First-principles data

Ni2CoMn (P4/mmm, tetragonal)
functional: SCAN+rVV10
remark: doubtful: it relaxed to a cell whose proportions differ from the given one's by over 8%
total magnetic moment per atom: 1.7 μB per atom

CoNiAu2Cu2In2 (P-4m2), 1 + 1 superlattice
functional: DFT (LDA)
remark: not the ground state
total magnetic moment per atom: 0.1 μB per atom

IrErSi3 (I4mm, tetragonal)
functional: DFT-PBEsol
total magnetic moment per atom: 0.5 μB per atom

Cd3Tm (Pm-3m, cubic)
functional: PBEsol+SOC
total magnetic moment per atom: 0.3 μB per atom

CrSCl, sheet, two layers, turned 180°, Cl over Cr
functional: DFT (LDA)
total magnetic moment per atom: 1.0 μB per atom

vanadium diselenide (VSe2) (P-3m1, trigonal)
functional: r2SCAN+SOC
total magnetic moment per atom: 0.4 μB per atom

Cs2NiRhS4 (P2/m), 3 + 3 superlattice
functional: r2SCAN+rVV10
total magnetic moment per atom: 0.1 μB per atom

MoCs2I3Br3 (P3m1, trigonal), SL with (m, n) = (1, 1)
functional: DFT-r2SCAN
total magnetic moment per atom: 0.2 μB per atom